When the gas-phase dissociation AsCl2(OEt) → AsCl2 + OEt is calculated with PBE0-D3(BJ)//ωB97X-D3(BJ) (remark: not checked against measurements; a structure keeps a stray imaginary mode), the bond dissociation energy at 0 K is 2.99 eV.
When the gas-phase dissociation ReO2(OMe) → ReO2 + OCH3 is calculated with PBE0-D3(BJ)//ωB97X-D3(BJ) (remark: not checked against measurements), the bond dissociation energy at 0 K is 4.62 eV.
When the gas-phase dissociation SiMeBr → SiBr + CH3 is calculated with r2SCAN-D4//ωB97X-D3(BJ) (remark: not checked against measurements), the bond dissociation energy at 0 K is 2.85 eV.
When gas-phase SiH(NiPr₂) fragmenting into Si(NiPr₂) and atomic hydrogen is calculated with B2GP-PLYP-D3(BJ)//ωB97X-D3(BJ) (remark: not checked against measurements), the bond dissociation energy at 0 K is 3.13 eV.
When the dissociation of gaseous RhCl(CO) into RhCl and CO is calculated with CCSD(T)//ωB97X-D3(BJ) (remark: not checked against measurements; a ground state's spin is unsure), the bond dissociation energy at 0 K is 1.95 eV.
When the gas-phase dissociation 1-C4H8 → allyl + CH3 (parent molecule: 1-butene, allyl: allyl radical) is calculated with r2SCAN-D4//ωB97X-D3(BJ) (remark: not checked against measurements), the bond dissociation energy at 0 K is 2.73 eV.
When the gas-phase dissociation NiOF → NiO + F is calculated with PBE0-D3(BJ)//ωB97X-D3(BJ) (remark: not checked against measurements; the double hybrid and the other functionals disagree), the bond dissociation energy at 0 K is 4.54 eV.
When the dissociation of gaseous Si(NCO)₃ into Si(NCO)₂ and NCO is calculated with B2GP-PLYP-D3(BJ)//ωB97X-D3(BJ) (remark: not checked against measurements), the bond dissociation energy at 0 K is 3.41 eV.
We ran r2SCAN-D4//ωB97X-D3(BJ) on gas-phase SiCl₂(PH₃) fragmenting into SiCl(PH₃) and atomic chlorine (remark: not checked against measurements) and found that its bond dissociation energy at 0 K is 4.03 eV.
We ran B2GP-PLYP-D3(BJ)//ωB97X-D3(BJ) on gas-phase CoFCl fragmenting into CoCl and atomic fluorine (remark: not checked against measurements; spin-contaminated; an electronic state is unsure) and found that its bond dissociation energy at 0 K is 5.49 eV.
When the gas-phase dissociation InMe(NH3) → InMe + NH3 is calculated with ωB97M-V//ωB97X-D3(BJ) (remark: not checked against measurements), the bond dissociation energy at 0 K is 0.32 eV.
We ran r2SCAN-D4//ωB97X-D3(BJ) on gas-phase InHI fragmenting into InH and atomic iodine (remark: not checked against measurements) and found that its bond dissociation energy at 0 K is 1.85 eV.
We ran PBE0-D3(BJ)//ωB97X-D3(BJ) on the gas-phase dissociation WF5(OiPr) → WF4(OiPr) + F (remark: not checked against measurements) and found that its bond dissociation energy at 0 K is 4.92 eV.
When gas-phase SeF₄ fragmenting into SeF₃ and atomic fluorine is calculated with CCSD(T)//ωB97X-D3(BJ) (remark: not checked against measurements), the bond dissociation energy at 0 K is 3.98 eV.
We ran PBE0-D3(BJ)//ωB97X-D3(BJ) on the gas-phase dissociation AcOnBu → CH3CH2CH2CH2OCO + CH3 (parent molecule: butyl acetate) (remark: not checked against measurements) and found that its bond dissociation energy at 0 K is 3.93 eV.
We ran B2GP-PLYP-D3(BJ)//ωB97X-D3(BJ) on the gas-phase dissociation MoCp2(OMe)2 → MoCp2(OMe) + OCH3 (remark: not checked against measurements) and found that its bond dissociation energy at 0 K is 2.54 eV.